Simulation summary

When the recoil ejection of Si2HF3 from the surface of H/Si(111) (initially one H atop each surface Si) with 2.6 × 10¹⁴ cm⁻² of added HF (15.97 eV of recoil energy imparted along the outward normal to the entire Si2HF3 moiety, attached via 2 Si–Si bonds with its Si lying 2.96 Å beneath the topmost atom, 1.15 nm² simulation cell, 0 K, single run) is calculated with r²SCAN molecular dynamics, the ΔPE at 80.8 fs is 7.42 eV.